First-principles data

Task: estimate the transition-state theory on rev-vdW-DF2//r2SCAN+rVV10 result for the reaction O-H* + HfCl4 → O-HfCl3* + HCl (first ligand exchange) on TiN(111), with a full layer of O in the places of the next N, and H on one O in three (in-plane supercell area 0.93 nm²) (remark: r2SCAN+rVV10 missed its lab check on barriers; a higher saddle may lie on the way).
Answer: log10 of the reaction rate per free site in s⁻¹ from the gas at 1 Torr and 300 °C 4.3, log10 of the reaction rate per free site in s⁻¹ from the gas at 1 Torr and 400 °C 3.7, log10 of the rate constant in s⁻¹ from the adsorbed state at 100 °C 4.6, log10 of the rate constant in s⁻¹ from the adsorbed state at 200 °C 6.4, log10 of the rate constant in s⁻¹ from the adsorbed state at 300 °C 7.6 and log10 of the rate constant in s⁻¹ from the adsorbed state at 400 °C 8.4

Task: estimate the HSE06 on r2SCAN geometries result for an O atom (neighbours Ga at 1.90 Å (which has 5 O), Zn at 2.01 Å (5 O), In at 2.12 Å (6 O), Zn at 2.44 Å (4 O), In at 2.64 Å (6 O); 2.62 Å from the defect) at interstitial H (charge -1; as H on metal; nearest metals Zn at 1.6 Å, In at 2.1 Å, Zn at 2.8 Å, In at 3.0 Å and Ga at 3.3 Å) in a-InGaZnO4 (remark: such values missed their lab check; a learned potential made the glass; usually not the lowest form at this charge; the sign means little, as η is near 1).
Answer: C_Q(¹⁷O) 2.98 MHz and ηQ 0.97

Q: What does ωB97M-V//ωB97X-D3(BJ) give for gaseous Ir(MeCp)(chd) (name: (1,3-cyclohexadiene)(methylcyclopentadienyl)iridium)?
A: The ΔE_relax (cation, neutral geometry → cation geometry) is -0.55 eV.

Task: estimate the r2SCAN+rVV10 result for HfO2 in the tetragonal P42/nmc structure with Nd replacing 12.5% of the cations, charge-balanced by vacancies on 3.12% of the O sites (fully relaxed, single Hf28Nd4O62 SQS) (remark: this method missed its lab check; the polar phase is strongly distorted; the tetragonal cell is distorted, and is tetragonal only on average).
Answer: energy relative to the polar orthorhombic Pca2_1 phase -10.5 meV per formula unit